DFT results

| Formula | Case | Method | Remark | Change in enthalpy on reaction, ΔH, at 298 K [eV] |
|---|---|---|---|---|
| reaction Rh(EtCp)(chd)(g) + 39/2 O3(g) → Rh(s) + C6H6(g) + 7 CO2(g) + 39/2 O2(g) + 11/2 H2O(g) | chd: 1,3-cyclohexadiene | CCSD(T) with measured sublimation enthalpies | - | -72.51 |
| the reaction Ru(MeCp)2(g) + 17 CH3CH2OH(g) → Ru(s) + 17 CH3CHO(g) + 12 CH4(g) | - | ωB97M-V with measured sublimation enthalpies | this method missed its lab check | 1.13 |
| the reaction Mo(N(CH3)2)4(g) + 4 CH3OH(g) → Mo(s) + 4 HCN(g) + 4 CO(g) + 12 H2(g) + 4 CH3(g) | - | ωB97M-V with measured sublimation enthalpies | this method missed its lab check | 14.68 |
| reaction Ir(EtCp)(cod)(g) + 2 chd(g) → Ir(s) + cyclo[C(CHCH3)CHCHCHCH](g) + 10/3 C6H6(g) + 9/2 H2(g) | chd: 1,3-cyclohexadiene, cod: 1,5-cyclooctadiene | ωB97M(2) with measured sublimation enthalpies | the same calculation in ωB97M-V missed its lab check | 1.88 |